First-principles data

Formula; Space group; Case; Functional; Result
rhombohedral ordered Sn0.125Ge0.875; No. 160; +1.5% (0001) biaxial strain; GFN1-xTB (tight binding); "N(E) within ~0.2 eV of E_F 0.054 states/eV per atom; strain energy 4.062 meV/atom; mean in-plane normal stress in the tension-positive convention 1.658 GPa"
hexagonal close-packed Ru; -; -; GGA-PBEsol; "N(E) within ~0.2 eV of E_F 0.782 states/eV per atom; mean Fermi velocity ⟨v_F⟩ 6.657 10⁵ m/s; E − E_fcc -116.3 meV/atom"